## thallium cobalt bismuth chloride TlCoBiCl₆ (No. 149), (112̄0) surface plane, 6.7 Å film
PBEsol results
ionisation energy: 6.06 eV

## magnesium lead selenide MgPb₂Se₃ (No. 164), (101̄0) surface plane, 3.6 Å film
WC results
ionisation energy: 4.60 eV

## ordered PtS₀.₅Se₁.₅, point defect V_Pt× (next to 2 S and 4 Se) in a sheet, 24-atom cell
HISS results
ionisation energy: 6.16 eV

## Ga₂Ge₂O₇(010) surface (No. 14), 4.9 Å film
PBEsol results
ionisation energy: 7.69 eV

## ordered Si₀.₅Sn₀.₅(001) surface (No. 58), 10.6 Å film, hydrogen-capped
LAK results
ionisation energy: 4.84 eV

## MgCd3S2Se2 (R3m), (11-20) surface, 8.4 Å film
AM05 results
ionisation energy: 5.76 eV

## In4NP3 (P3m1), (11-20) surface, 10.0 Å film
r2SCAN+D3(BJ) results
ionisation energy: 5.35 eV

## LaNiO₆I(112̄0) surface (No. 149), 7.8 Å film
SOGGA results
ionisation energy: 5.33 eV

## Cs-Rb-Au-Bi compound Cs₃Rb₂AuBi₂ (No. 166), (101̄0) surface plane, 5.5 Å film
r2SCAN+D4 results
ionisation energy: 1.72 eV

## barium platinum telluride BaPtTe (No. 194), (112̄0) surface plane, 4.6 Å film
PBEsol results
ionisation energy: 2.83 eV

## Cs₂PbBrI₃(001) surface (No. 71), 9.5 Å film
PBEsol results
ionisation energy: 4.88 eV

## Ag₃BrI₂(010) surface (No. 44), 6.7 Å film
r2SCAN results
ionisation energy: 6.06 eV

## Cu₂SiS₃, thin film exposing the (010) face, about 11 Å thick (on the ordered crystal's own axes), with Se for the outermost S
PBEsol results
ionisation energy: 4.40 eV

## francium sodium indium fluoride Fr₂NaInF₆ (No. 225), (110) surface plane, 6.4 Å film
HISS results
ionisation energy: 9.53 eV

## alpha-AgVO₃(001) surface, 5.3 Å film
PBEsol results
ionisation energy: 6.98 eV

## lizardite (Mg₃H₄Si₂O₉) (No. 157), freestanding sheet, 1 layer
r2SCAN+rVV10 results
remark: doubtful
ionisation energy: 4.67 eV

## ordered GaP₀.₅Sb₀.₅(110) surface (No. 122), 12.3 Å film
HSE06 results
ionisation energy: 5.29 eV

## ordered AlP₀.₄As₀.₆(100) surface (No. 5), 8.8 Å film
LDA results
ionisation energy: 5.00 eV

## HfZr₂S₃Se₃ (No. 146), freestanding sheet, 3 layers
rVV10 results
remark: doubtful
ionisation energy: 5.97 eV

## InSbSe (No. 8), freestanding sheet, 2 layers
mTASK results
remark: doubtful: the run may have ended in a false, metastable or unconverged electronic or spin state
ionisation energy: 4.56 eV

## As₂Se₃ (No. 164), freestanding sheet, 2 layers
HSE06+D3 results
ionisation energy: 5.52 eV

## rhombohedral KO3I (R3m), (11-20) surface, 6.2 Å film
r2SCAN results
ionisation energy: 6.48 eV

## lithium rhenium nitride Li₅ReN₄ (No. 59), (010) surface plane, 10.0 Å film
HSE06 results
ionisation energy: 4.71 eV

## Ca2Au2PSb (P3m1), (11-20) surface, 8.9 Å film
vdW-DF3-opt2 results
ionisation energy: 4.17 eV